Computed values

Ca3 Mg1 Sr1 (space group Pm-3m), Y_Sr defect, 1 in 6
functional: vdW-DF
density of states within about 0.4 eV of the Fermi energy: 1.119 states/eV per atom

L12 PtNi3, Ca_Ni defect, 1 in 24
functional: r2SCAN meta-GGA
density of states within about 0.4 eV of the Fermi energy: 1.100 states/eV per atom
degree of spin polarisation around EF: -69.55 %
highest spin moment of any atom: 0.951 Bohr magnetons

Ca6InO8 (space group Fm-3m)
functional: HSEsol
density of states within about 0.4 eV of the Fermi energy: 0.345 states/eV per atom

Pt3 Se5 Te3 Zr1 (space group P3m1), I_Se defect (site 5 of 5), 1 in 15
functional: HISS
density of states within about 0.4 eV of the Fermi energy: 0.270 states/eV per atom

D019 MoCo3 (space group P63/mmc)
functional: DFT-LDA
density of states within about 0.4 eV of the Fermi energy: 1.017 states/eV per atom
degree of spin polarisation around EF: -1.66 %
highest spin moment of any atom: 0.191 Bohr magnetons

Bi1 La1 Te1 Y1 (space group R3m), P_Te defect, 1 in 7
functional: HSE06 hybrid DFT
density of states within about 0.4 eV of the Fermi energy: 0.342 states/eV per atom

Ag3 Sc2 (space group I4/mmm)
functional: TASK
density of states within about 0.4 eV of the Fermi energy: 0.545 states/eV per atom

ytterbium rhodium silicide (space group I4/mmm), Pd_Rh defect, 1 in 10
functional: HSE03
density of states within about 0.4 eV of the Fermi energy: 0.355 states/eV per atom